Calculated properties

the reaction CoCl2* + Al* → AlCl* + CoCl* on Al/Co-terminated CoAl(110) precovered with 14.3 Al per nm², 0.91 nm² cell; rev-vdW-DF2 (remark: the barrier may be too low, as DFT didn't follow the whole path; DFT didn't follow the whole path); breaking Co-Cl bond distance at the TS: 3.06 Å; Cl-Al bond length in the transition state (forming bond): 2.17 Å; abs(ν_imag) at the TS, rigid slab: 54 cm⁻¹; q_Bader(ads) at the TS: -2.32 e; zero-point energy correction to the forward activation energy: -0.01 eV
monoclinic HfO2, complex formed by hafnium-site strontium and hafnium-site niobium, charge 0, spin 1/2, about C1 symmetry, nucleus: Hf with 7 O at 2.02 to 2.46 Å, 2.03 Å from the atom with the most spin; hybrid DFT (HSE06) (remark: this charge is never the stable one; the isotropic part lacks core polarization); ¹⁷⁷Hf Fermi contact hyperfine interaction: -24.0 MHz; dipolar ¹⁷⁷Hf hyperfine coupling constant T (A∥ = a_iso + 2T): -0.91 MHz
amorphous Ga-Zn oxide (Ga:Zn = 1:2), Zn atom (bonded to 5 O; to 4 O without the defect; 3.00 Å from the defect) at an O vacancy (charge +2; the missing O was bonded to 4 Zn; nearest metals Zn at 1.9 Å, Zn at 2.1 Å, Zn at 2.4 Å, Zn at 3.0 Å and Zn at 3.3 Å); LAK on r2SCAN geometries (remark: such values missed their lab check; a learned potential made the glass); nuclear quadrupole coupling constant C_Q of ⁶⁷Zn: -24.0 MHz
gaseous GaCl2(NSi2H6), name: dichloro(disilylamido)gallium; G0W0@ωB97X-D3(BJ)//ωB97X-D3(BJ) (remark: not checked against measurements); binding energy of occupied level 20, counted from the highest, with levels of like energy grouped: 27.9 eV
gas-phase formation of WO(OH)2Cl2 and HCl from WO(OH)Cl3 and H2O by protonolysis; ωB97X-D3(BJ); activation entropy at 298 K and 1 bar relative to the separated reactants on the singlet surface: -162.8 J/(mol K); zero-point energy of the singlet transition state relative to the separated reactants: -0.9 kJ mol⁻¹
m-ZrO2, zirconium-site beryllium, charge 0, atom: O with 1 O at 1.48 Å and 1 Zr at 2.15 Å, 1.9 Å from the defect; r2SCAN ΔSCF (remark: such values missed their lab check; metastable, as the same atoms form a lower defect); O 1s XPS chemical shift vs. the equivalent site in the defect-free crystal: 1.62 eV; O 1s core-level shift with respect to the site-averaged pristine bulk value: 1.40 eV; O 1s BE shift due to initial-state effects, relative to the same lattice site in the pristine bulk: 1.45 eV; final-state contribution to the O 1s core-level shift relative to the same site in the perfect crystal: 0.17 eV
reaction Mo(Cp)* → Mo(cyclo[CCHCHCHCH])* + H* on Mo/Si-terminated tetragonal MoSi2(110); harmonic transition-state theory on r2SCAN+rVV10//rev-vdW-DF2 (remark: the same calculation in rev-vdW-DF2 missed its lab check on barriers); log10 of the rate constant of the forward reaction in s⁻¹ at 200 °C: 4.5; log10 of the rate constant of the forward reaction in s⁻¹ at 300 °C: 5.8; log10 of the rate constant of the forward reaction in s⁻¹ at 400 °C: 6.7; log10 of the backward rate constant in site⁻¹ s⁻¹ at 300 °C and unit coverages: 8.7
MgO(100) at zero adsorbate coverage, reaction Mg* + 2 HCl(g) + 2 N2H4(g) → Mg vacancy holding 2 H + MgCl2(N2H4)2(g) at a top Mg atom (originally bonded to 5 O), 1.41 nm² cell; r2SCAN+rVV10 (remark: not checked against measurements); overall reaction energy, normalized per atom removed: -1.72 eV
isolated Ru adatom at the A step of stepped Os(0001) (square microfacet); RPBE (remark: the same calculation in r2SCAN+rVV10 missed its lab check on barriers); terrace hopping barrier, upper terrace: 0.683 eV; Ed for hopping along the lower side of the step edge: 1.323 eV; hopping barrier for interlayer transport down the step, measured from the upper-edge site: 0.827 eV; excess energy of the hop-down transition state over the terrace-hop transition state: -0.086 eV; push-out barrier for step descent, from the upper edge: 1.153 eV; EES (exchange), descent saddle relative to terrace saddle: 0.240 eV
Pca2₁ Hf0.25Zr0.75O2 with 6.25% Mg on cation sites, compensated by vacancies on 3.12% of O sites, stress-free, one quasi-random Zr23Hf7Mg2O62 cell; hybrid DFT (HSE06) (remark: not checked against measurements); average ion-clamped dielectric constant ε∞: 4.48
Zn_2/1T-PtSe2 (monolayer), lowest form found, unreacted with the surface; rev-vdW-DF2 (remark: the same calculation in r2SCAN+rVV10 missed its lab check); energy released per atom when isolated adatoms aggregate into the cluster (positive if exothermic): 0.08 eV; dissociation energy for loss of one atom as an isolated adatom: 0.16 eV; E_form per atom (vs. bulk metal): 0.84 eV; average energy per atom needed to remove all atoms of the cluster from the surface to vacuum as free atoms: 0.27 eV
In-Ga-Zn oxide (amorphous, 3:2:1 metal atomic ratio), Ga atom (neighbours O at 1.81, 1.82, 1.85 and 1.88 Å; nearest metal Ga at 2.93 Å), defect-free, quenched sample 4; DFT (r2SCAN) (remark: not checked against measurements; a learned potential made the glass); Ga 1s binding energy shift without final-state effects, relative to the Ga average in the defect-free film: -0.02 eV
Si0.5Ge0.5(100), with OH on each dimer's Si and H on its Ge, on alternate sides of the row, band of the bend of OH bonded to Si (mixed with the Si-O stretch of OH bonded to Si; motion of the slab's own bonds; one mode per cell), 1.2 nm² cell; DFT-PBEsol (remark: not checked against measurements; one random arrangement of the alloy; rough, from few k-points); IR band intensity per simulation cell (sum over both field directions parallel to the surface): 57 km/mol
intermetallic TiAl (space group P4/mmm, No. 123), helium at an interstitial site, most stable site, He taken from He gas; PBEsol on rescaled r2SCAN geometries (remark: not checked against measurements; run without spin, though r2SCAN would give the crystal moments); solution energy E_sol excluding zero-point energy: 3.29 eV; E_sol incl. r2SCAN ZPE: 3.40 eV
β-Si3N4(0001) with 6.0 F and 6.0 NH per nm², surface F atom (bonded to Si, and to Hf of the adsorbate; level with the adsorbate-free surface's top heavy atom) beside intact adsorbed Hf(OMe)4, coverage 0.67 per nm²; HSE06 ΔSCF on r2SCAN+rVV10 geometries (remark: its lab check passed, but had no case like this; at best metastable, as a reacted form is lower); binding energy Eb of the fluorine 1s level with respect to the vacuum level of the surface without adsorbates (calibrated to one measured line): 692.31 eV
α-cristobalite SiO2(101) with 4.9 single silanols per nm², reaction O-AlMe(OiPr)* + NH2 → O-AlMe(OCMe2)* + NH3 (hydrogen abstraction by a radical; following O-H* + AlMe2(OiPr) → O-AlMe(OiPr)* + CH4; the grafted Al is bonded to one O and one OH of the surface), 1.63 nm² cell; HSE06-D3(BJ)//r2SCAN+rVV10 (remark: not checked against measurements; other bonds change too); reaction energy from separated reactants to separated products: -0.59 eV; pre-desorption reaction energy E_rxn (vs. separated reactants): -1.68 eV; volatile by-product desorption energy: 1.08 eV
gaseous CrI3, name: chromium triiodide; binary-encounter-Bethe (BEB) theory on Hartree-Fock orbitals with an ωB97M-V threshold (remark: not checked against measurements; its ionization threshold is unsure); Maxwellian electron-impact ionization rate coefficient at Te = 2 eV: 7.8e-16 m³/s; Maxwellian electron-impact ionization rate coefficient at Te = 3 eV: 6e-15 m³/s
hydroxylated (0001) surface of wurtzite ZnO with 5.6 bridging OH groups per nm², surface O atom (bonded to Zn, and to Si of the adsorbate; 0.1 Å above the adsorbate-free surface's top heavy atom) beside the adsorbed product of the step O-H* + SiH3(NiPr2) → O-SiH3* + HNiPr2, coverage 0.92 per nm²; HSE06 ΔSCF on r2SCAN+rVV10 geometries (remark: its lab check passed, but had no case like this; the slab has an unscreened polarization field; the slab's own field lowers the top's lines by roughly 0.2 eV against the substrate's; the product may have lower forms); binding energy Eb of the oxygen 1s level with respect to the vacuum level of the surface without adsorbates (calibrated to one measured line): 533.93 eV; ΔEB(O 1s) relative to the substrate line: 0.82 eV
Ir(111) with a quarter monolayer of O adsorbed at fcc hollows in a (2×2) pattern, Cl atom (bonded to Al, and to Ir of the surface) of intact adsorbed AlMeCl2, coverage 0.98 per nm²; r2SCAN ΔSCF on r2SCAN+rVV10 geometries (remark: its lab check passed, but had no case like this; at best metastable, as a reacted form is lower); Cl 2p3/2 binding energy (referenced to the Fermi level, calibrated to one measured line): 198.37 eV
interstitial H atom in the vicinity of the a-La2O3/a-SiO2 interface, 2.8 Å into the amorphous La2O3 from interface 1, bonded to 1 La + 1 O at charge +1, bonded to 4 La at charge -1; HISS (remark: one site in one model; shallow levels aren't counted; its depth differs with its charge); stable charge state q at EF = EV (amorphous La2O3): 1 e; stable charge state at the CBM of amorphous La2O3: -1 e
c(4×4)β reconstruction of clean GaAs(001), reaction NH3(g) → NH2* + H* (dissociative adsorption) at the two atoms of one dimer (bare As and bare As), the dimer is the middle one of its block, 1.28 nm² cell; transition-state theory on r2SCAN+rVV10 (remark: this method missed its lab check on barriers); log10 of the reaction rate per free site in s⁻¹ from the gas at 1 Torr and 400 °C: -12.1; log10 of the reaction rate per free site in s⁻¹ from the gas at 1 Torr and 550 °C: -9.4; log10 of the reaction rate per free site in s⁻¹ from the gas at 1 Torr and 700 °C: -7.4; base-10 logarithm of the rate constant (s⁻¹) at 400 °C, with the adsorbed state as the initial state: -5.4; base-10 logarithm of the rate constant (s⁻¹) at 550 °C, with the adsorbed state as the initial state: -2.4; base-10 logarithm of the rate constant (s⁻¹) at 700 °C, with the adsorbed state as the initial state: -0.3
a bilayer of ZrSSe (S-Zr-Se from the bottom) on SnSe2 with its upper layer shifted 5/6 of the cell's long diagonal from AbC CbA stacking, sites lettered from the bottom, anions in capitals, strained to a common lattice, AbC AcB is at 1/3; r2SCAN+rVV10 (remark: not checked against measurements); energy referenced to the AbC AcB stacking order: 35.62 meV per unit cell; interlayer distance between facing atomic planes: 3.437 Å; electrostatic potential step Δφ across the slab (vacuum above minus below): -146.1 mV
gas-phase dissociative ionization e⁻ + Te(NMe2) → Te + NMe2⁺ (rearranged) + 2 e⁻; r2SCAN-D4//ωB97X-D3(BJ) (remark: not checked against measurements); minimum energy thermochemically required for the reaction at 0 K: 7.78 eV
loss of a C atom from CC(O)O* to the Pt(111) surface, leaving CO2* + C*; r2SCAN+rVV10//rev-vdW-DF2 (remark: not checked against measurements); reaction energy E_rxn, non-interacting separate adsorbates: -0.71 eV
gallium nitride (GaN), complex formed by gallium-site manganese and gallium-site boron, charge +2, Cs symmetry, local vibrational mode: the 5th highest of 8 found about its light atoms, mostly of atoms other than the defect's B, in a phonon gap; DFT (r2SCAN) (remark: its lab check passed, but had no case like this); harmonic frequency ω: 500 cm⁻¹; harmonic wavenumber after ¹⁴N → ¹⁵N isotope substitution at an N site 1.53 Å from the defect B atom: 492 cm⁻¹
tantalum boride (Ta3B4) (space group Immm, No. 71); hybrid DFT (HSE06) (remark: not checked against measurements); ballistic conductance per unit area across the (001) plane: 0.603 ×10¹⁵ S/m²; ballistic conductance per unit area across the (100) plane: 0.796 ×10¹⁵ S/m²; ballistic conductance per unit area across the (010) plane: 0.700 ×10¹⁵ S/m²; ballistic conductance per unit area across the (110) plane: 0.714 ×10¹⁵ S/m²; ballistic conductance per unit area across the (101) plane: 0.789 ×10¹⁵ S/m²; ballistic conductance per unit area across the (011) plane: 0.695 ×10¹⁵ S/m²
Al(C2H5)2Cl adsorbed on the Al/Sc-terminated Al3Sc(111) surface; detailed balance with unit sticking on rev-vdW-DF2 (remark: this method missed its lab check on binding energies); log10 k_des(200 °C) in s⁻¹: -0.2; log10 k_des(300 °C) in s⁻¹: 2.9
regular Si-O bond near the interface of an amorphous SiO2 film on β-Ga2O3(-201), 1.7 Å into the amorphous SiO2 from interface 1, total charge 0, reaction: Si-O + H2O → Si-OH + H-O; RPBE + transition-state theory with a kT/h prefactor (remark: one path at one site in one model; the bonds that change differ from those named; not checked against measurements); log10 of the reverse-reaction rate per second with zero-point vibrational energy correction, 125 °C: -1.7; log10 of the reverse-reaction rate per second with zero-point vibrational energy correction, 400 °C: 4.5
Rh (space group Fm-3m, No. 225), [001]-oriented step edge on the (110) face, unreconstructed, one layer high, from the vicinal (320) surface with terraces 6.7 Å wide; LDA on rescaled PBEsol geometries (remark: the same calculation in r2SCAN+rVV10 missed its lab check); ledge formation energy per edge repeat unit: 303 meV; step line energy: 80.8 meV/Å
FE Hf0.5Zr0.5O2(111) (Pca2_1) between (111)-oriented platinum plates with no voltage across them, 6 cation planes thick, ordered alloy, fcc Pt strained to fit the film, abrupt single-domain model, polarization counted from cubic fluorite, with Nb in place of all the outermost cations and 1/2 O added for each outermost cation at its top interface, polarized away from the top interface; PBEsol with a finer k-mesh on r2SCAN+rVV10 geometries (remark: the same calculation in HSE06 missed its lab check; an electrode reconstructed); φBn at the interface where P points from the electrode into the film: 1.74 eV; n-type Schottky barrier with polarisation pointing towards the interface: 2.13 eV; hole injection barrier at the electrode from which the polarization points away: 2.25 eV; hole injection barrier at the electrode to which the polarization points: 1.86 eV
Ga-Zn-O in the amorphous phase (Ga:Zn at. ratio 1:5), Zn atom (bonded to 4 O; 3.83 Å from the defect) at interstitial H (charge +1; as a hydroxyl; nearest metals Zn at 2.5 Å, Zn at 2.5 Å, Ga at 2.7 Å, Zn at 2.9 Å and Zn at 3.3 Å); LAK on r2SCAN geometries (remark: such values missed their lab check; a learned potential made the glass; the sign means little, as η is near 1); nuclear quadrupole coupling constant C_Q of ⁶⁷Zn: -18.0 MHz
interstitial H near the Ge(001)/Al2O3 interface, 0.9 Å into the amorphous Al2O3 from interface 1, the upper (001) face of Ge against Al2O3, bonded to 1 O at charge +1, bonded to 1 O at charge -1; hybrid DFT (HSE06) (remark: one site in one model); net spin magnetic moment in charge state +1: 0.00 μB; H–O bond length, the shortest bond of the H atom, in charge state +1: 0.989 Å; IAO atomic charge of H for the defect in charge state +1: 0.39 e